Simulation summary

Formula; Space group; Functional; Result
GaH2(BH4); Cmcm; r2SCAN+D4; D_calc 1.54 g/cc
cubic RbKPd2F6; Fm-3m, no. 225; r2SCAN meta-GGA; "D_calc 4.77 g/cc; energy relative to competing phases -1 meV/atom; E_coh 3.64 eV/atom"
hexagonal Ca4La3Au3; P63mc, no. 186; r2SCAN meta-GGA; "D_calc 6.16 g/cc; E_coh 3.58 eV/atom; density of states at the Fermi level 0.85 per eV per atom"
tetragonal NdMnNiGe2; I-4m2, no. 119; r2SCAN meta-GGA; "D_calc 7.55 g/cc; energy relative to competing phases 4 meV/atom; density of states at the Fermi level 0.33 per eV per atom"